First-principles data

Q: What does HSE give for the neutral Au vacancy in Zr2PdAu in P4/mmm (32-atom supercell, referenced to the pure elements) (remark: doubtful: it includes the strain energy of another functional's geometry)?
A: The formation enthalpy is 2.46 eV.

Task: estimate the AM05 result for neutral antisite Ti on the Ag sublattice in Ti2AgAl3 in P3m1 (24-atom supercell, referenced to the pure elements) (remark: doubtful: it includes the strain energy of another functional's geometry).
Answer: formation enthalpy -0.03 eV